Simulation summary

| Crystal | Symmetry | System | Theory | Remark | Result |
|---|---|---|---|---|---|
| 4H-SiC | P63mc | Zn on C's site, on the 2b site with 4 Si neighbours at a mean 1.88 Å | DD-RSH-CAM | - | luminescence band width at 300 K for capture of a hole by the defect with charge 0 0.38 eV |
| Pt | Fm-3m | in shear on (111) along [11-2], other stresses relaxed | RPBE | the same calculation in r2SCAN missed its lab check; so low a stress is rough, and there may be a later peak; sensitive to the electronic smearing | τ_ideal (true shear stress, first peak) 1.22 GPa |
| rutile tin dioxide | P42/mnm | O interstitial, charge 0, atom: Sn with 7 O at 2.01 to 2.20 Å, 2.2 Å from the defect | r²SCAN ΔSCF | such values missed their lab check, which had only other elements | Sn 3d core-level binding energy shift from the defect-free crystal 0.20 eV; initial-state Sn 3d binding-energy shift with respect to the pristine crystal 0.19 eV; ΔEB(Sn 3d) due to final-state effects (vs. the pristine host) 0.01 eV |
| a-InGaZnO (In:Ga:Zn = 3:1:1) | - | O atom (bonded to 4 In; 2.71 Å from the defect) at interstitial H (charge -1; as H on metal; nearest metals In at 1.9 Å, In at 2.0 Å, In at 2.7 Å, Zn at 2.9 Å and In at 3.2 Å) | HSE06 on r²SCAN geometries | such values missed their lab check; a learned potential made the glass; usually not the lowest form at this charge; includes a lasting rearrangement of the glass | ¹⁷O quadrupole coupling constant (C_Q) -2.48 MHz |
| Cl-transfer step from adsorbed AlHCl to the Rh(111) surface, AlHCl* → AlH* + Cl* | - | - | harmonic transition-state theory on RPBE//rev-vdW-DF2 | the barrier may be far too high, as the path may not begin at the reactant's lowest pose | 300 °C reverse rate constant per site at unit coverages, log10(k/s⁻¹) 10.8 |
| ruthenium | P63/mmc | aluminum on a ruthenium site at an I1-type (0001) stacking fault | DFT (r2SCAN) | - | net atomic charge of Al from Bader analysis, site nearest the fault plane 1.97 e; dNN(Al), site closest to fault plane 2.683 angstrom; Q_Bader(Al), far from the fault 2.06 e; shortest interatomic distance to Al at a site far from the fault 2.658 angstrom; V_rel (far from the fault) 0.7 Å³ |
| SiF adlayer on the Si-terminated NbSi2 (10-12) facet | - | 1.53 nm² of surface per periodic cell | RPBE//rev-vdW-DF2 | not checked against measurements; the surface itself rearranges; at best metastable in rev-vdW-DF2 | coverage-dependent average formation energy per adsorbate, θ = 11.7 nm⁻², relative to HF, SiH4 and H2 in the gas phase -0.76 eV; coverage-dependent average formation energy per adsorbate, θ = 13.0 nm⁻², relative to HF, SiH4 and H2 in the gas phase -0.64 eV |
| reactant complex of the gas-phase protolysis Ir(acac)(cod) + HI → Ir(cod)I + Hacac | - | singlet; Hacac: acetylacetone (enol), acac: acetylacetonate, cod: 1,5-cyclooctadiene | ωB97M-V//ωB97X-D3(BJ) | not checked against measurements | enthalpy change from the free reactants at 298 K -39.6 kJ mol⁻¹ |
| NiSi(010) (clean surface, Pnma indexing, b = shortest axis) | - | Sn atom (in Cl2Sn; bonded to 2 Cl, and to Si of the surface) of reacted SnCl4 (split into Cl2Sn (on Ni and Si) and 2 × Cl (on Si)), adsorbed at an areal density of 0.89/nm² | r²SCAN ΔSCF on r²SCAN+rVV10 geometries | not checked against measurements; the thin slab distorts; the surface is metastable, as it has a lower form; other products may be lower | EB(Sn 3d5/2) + Φ(adsorbate-free surface) − EB(Sn 3d5/2 of Sn bonded to 4 Cl in gas-phase SnCl4) -4.58 eV; initial-state Sn 3d5/2 binding energy shift (vs. Sn bound to 4 Cl in gaseous SnCl4, work function of the adsorbate-free surface added) -1.98 eV; relaxation contribution to the Sn 3d5/2 chemical shift relative to Sn bonded to 4 Cl in the free SnCl4 molecule, after addition of the adsorbate-free substrate's work function -2.60 eV |
| amorphous form of In2O3 | - | O atom (bonded to 4 In at 2.15 to 2.19 Å), defect-free, melt-quenched sample 1 | LAK on r²SCAN geometries | such values missed their lab check; a learned potential made the glass | ¹⁷O quadrupole coupling constant (C_Q) 2.18 MHz |
| BN | F-43m | C on B's site, charge +1, no free-carrier scattering, 1e20 defects/cm³ | HSE06 (partly with r²SCAN force constants) + T-matrix and Boltzmann transport | the same calculation in r2SCAN missed its lab check on dopants that give free carriers | κ_lat at 300 K with the defects modeled as pure mass disorder 902 W/m·K |
| formation of the [RuO2F(OH)2]⁻ anion by H⁺ release from aqueous [RuO2F(OH)(H2O)] | - | - | PBE0-D3(BJ)/SMD//B3LYP-D4 with no outer waters and a literature proton hydration energy | the same calculation in ωB97M-V/SMD missed its lab check; the method's mean absolute error on like measurements is 4.1 log units; a closed shell was kept, though an open one is lower | acidity constant pK_a at 25 °C 2.8 |